DFT results

r2SCAN meta-GGA run on amorphous InGaZnO4 generated with a cooling rate of 270 K/ps, Ga atom (bonded to 4 O; 3.18 Å from the defect) at interstitial H (charge -1; as H on metal; nearest metals Ga at 1.6 Å, Zn at 2.5 Å, Zn at 2.8 Å, Ga at 3.1 Å and Ga at 3.2 Å) (remark: such values missed their lab check; a learned potential made the glass; usually not the lowest form at this charge) finished: ⁷¹Ga quadrupole coupling C_Q (eQV_zz/h) = -24.4 MHz, η (EFG) = 0.61